Simulation summary

Within DFT-HSE06, a sodium-on-zinc substitution neighboring a sodium-on-zinc substitution in wurtzite ZnO [P6<sub>3</sub>mc, #186] (charge -1, spin 1/2, about Cs symmetry, nucleus: Zn with 4 O at 1.96 to 1.98 Å, 4.81 Å from the atom with the most spin, mean of 2 alike) (remark: the isotropic part lacks core polarization) is found to have a smallest-magnitude principal value of the ⁶⁷Zn hyperfine tensor of -0.60 MHz, a middle ⁶⁷Zn A-tensor principal value (ordered by magnitude) of -0.98 MHz and a zinc-67 hyperfine interaction along the principal axis of strongest coupling of -1.06 MHz.

A nitrogen-on-oxygen substitution neighboring a nitrogen-on-oxygen substitution in Ga1 In1 O4 Zn1 [P2/m, #10] (Ga and Zn ordered in rows, charge +2, spin 1, on the O site with 2 Ga and 2 Zn at a mean 1.99 Å and the O site with 3 In and 1 Zn at a mean 2.12 Å, about C1 symmetry, nucleus: Zn with 3 O at 1.96 to 2.00 Å and 1 N at 2.08 Å, 2.83 Å from the atom with the most spin) was studied in DFT-HSE06 (remark: the ground state is unsure; the isotropic part lacks core polarization), where its smallest-magnitude principal value of the ⁶⁷Zn hyperfine tensor equals 25.9 MHz, its middle ⁶⁷Zn A-tensor principal value (ordered by magnitude) equals 26.6 MHz and its zinc-67 hyperfine interaction along the principal axis of strongest coupling equals 33.9 MHz.

Within DFT-HSE06, a zinc-on-indium substitution neighboring a magnesium-on-indium substitution in bixbyite In<sub>2</sub>O<sub>3</sub> (charge -1, spin 1/2, on the In site with 6 O at a mean 2.18 Å and the In site with 6 O at a mean 2.19 Å, about C1 symmetry, nucleus: Zn with 5 O at 2.01 to 2.24 Å, part of the defect, 2.67 Å from the atom with the most spin) (remark: this charge is never the stable one; the isotropic part lacks core polarization) is found to have a smallest-magnitude principal value of the ⁶⁷Zn hyperfine tensor of -14.7 MHz, a middle ⁶⁷Zn A-tensor principal value (ordered by magnitude) of -17.6 MHz and a zinc-67 hyperfine interaction along the principal axis of strongest coupling of -18.3 MHz.